DFT results

NbV2Ga2 (C2/m) was studied in PET-OMat-S (machine-learned potential), where its lowest optical phonon frequency at Γ (imaginary shown as negative) equals 151.6 cm^-1.
Within DFT (PBEsol), K3CrH6 (potassium chromium hydride) (Fm-3m) is found to have a lowest optical phonon frequency at Γ (imaginary shown as negative) of 15.12 cm^-1.
Within PET-OMat-S (machine-learned potential), LaAg3Sb2 (lanthanum silver antimonide) (P-3m1) is found to have a lowest optical phonon frequency at Γ (imaginary shown as negative) of 54.15 cm^-1.
Within PET-OMAD-S (machine-learned potential), TlHClBr (Cm) is found to have a lowest optical phonon frequency at Γ (imaginary shown as negative) of 60.69 cm^-1.